Computed values

HfZrO4 [Pc], Ta on Hf's site next to Y on Zr's site, polar orthorhombic phase, Hf and Zr in alternate (001) planes, charge +1, spin 1/2, about C1 symmetry, nucleus: Hf with 7 O at 2.05 to 2.21 Å, 2.16 Å from the atom with the most spin by HSE06 (remark: a lower, rearranged state exists; the isotropic part lacks core polarization) → principal component of A(¹⁷⁷Hf) with the smallest absolute value -19.2 MHz, principal component of A(¹⁷⁷Hf) with the second-largest magnitude -20.6 MHz, hafnium-177 hyperfine interaction tensor eigenvalue farthest from zero -21.9 MHz
tetragonal HfSiO4 (hafnium silicate) [I4_1/amd], substitutional Fe on the Hf site (FeHf), charge -1, spin 5/2, about D2d symmetry, nucleus: Hf with 8 O at 2.06 to 2.28 Å, 3.56 Å from the atom with the most spin, mean of 4 alike by HSE06 (remark: hardly checked against measurements for such a metal; the isotropic part lacks core polarization) → principal component of A(¹⁷⁷Hf) with the smallest absolute value -0.57 MHz, principal component of A(¹⁷⁷Hf) with the second-largest magnitude -0.77 MHz, hafnium-177 hyperfine interaction tensor eigenvalue farthest from zero -0.89 MHz
monoclinic hafnium oxide, F–Y defect pair (FO–YHf), charge -1, spin 1/2, on the O site with 3 Hf at a mean 2.08 Å, about C1 symmetry, nucleus: Hf with 7 O at 2.05 to 2.24 Å, 3.37 Å from the atom with the most spin by HSE06 (remark: hardly checked against measurements for such a metal; the orbital term is left out, and may be large; the isotropic part lacks core polarization) → principal component of A(¹⁷⁷Hf) with the smallest absolute value 17.0 MHz, principal component of A(¹⁷⁷Hf) with the second-largest magnitude 19.7 MHz, hafnium-177 hyperfine interaction tensor eigenvalue farthest from zero 20.0 MHz